Simulation summary

tetragonal AgMgO4V (I-4) by r2SCAN meta-GGA => strongest infrared line 809 cm-1, strongest infrared line's intensity 1974 km/mol, total infrared intensity 4530 km/mol, highest polar longitudinal frequency 914 cm-1
tetragonal InO (I4/mmm) by r2SCAN meta-GGA => strongest infrared line 362 cm-1, strongest infrared line's intensity 923 km/mol, total infrared intensity 1384 km/mol, highest polar longitudinal frequency 523 cm-1
BaCu2SnSe4 (Ama2) by r2SCAN+rVV10 and r2SCAN => strongest infrared line 116 cm-1, strongest infrared line's intensity 120 km/mol, total infrared intensity 1012 km/mol, highest polar longitudinal frequency 248 cm-1
orthorhombic BF4Ga (Pnma) by r2SCAN meta-GGA => strongest infrared line 997 cm-1, strongest infrared line's intensity 867 km/mol, total infrared intensity 2650 km/mol, highest polar longitudinal frequency 1153 cm-1
orthorhombic BiC4N4RbS4 (P21212) by r2SCAN meta-GGA => strongest infrared line 2051 cm-1, strongest infrared line's intensity 5219 km/mol, total infrared intensity 12674 km/mol, highest polar longitudinal frequency 2107 cm-1
rhombohedral Mg4Se5Zn (R3m) by r2SCAN+rVV10 and r2SCAN => strongest infrared line 282 cm-1, strongest infrared line's intensity 758 km/mol, total infrared intensity 2617 km/mol, highest polar longitudinal frequency 348 cm-1
monoclinic BaCuP3Si2 (P21/m) by r2SCAN meta-GGA => strongest infrared line 474 cm-1, strongest infrared line's intensity 871 km/mol, total infrared intensity 2588 km/mol, highest polar longitudinal frequency 503 cm-1
chalcopyrite As2CdSi (I-42d) by r2SCAN meta-GGA => strongest infrared line 386 cm-1, strongest infrared line's intensity 454 km/mol, total infrared intensity 902 km/mol, highest polar longitudinal frequency 399 cm-1
B1 ClNa by r2SCAN meta-GGA => strongest infrared line 174 cm-1, strongest infrared line's intensity 244 km/mol, total infrared intensity 244 km/mol, highest polar longitudinal frequency 262 cm-1; vs observed: zone-centre LO phonon = 264 cm⁻¹ (cubic)
trigonal O6RuSrTa (P312) by r2SCAN and HSE06 => strongest infrared line 418 cm-1, strongest infrared line's intensity 6498 km/mol, total infrared intensity 10755 km/mol, highest polar longitudinal frequency 723 cm-1
cubic CaCu3Ga2O12Sb2 (Pn-3) by r2SCAN and HSE06 => strongest infrared line 505 cm-1, strongest infrared line's intensity 5012 km/mol, total infrared intensity 13729 km/mol, highest polar longitudinal frequency 742 cm-1
tetragonal GaIr2SbTa2 (I-42d) by r2SCAN meta-GGA => strongest infrared line 195 cm-1, strongest infrared line's intensity 693 km/mol, total infrared intensity 1905 km/mol, highest polar longitudinal frequency 236 cm-1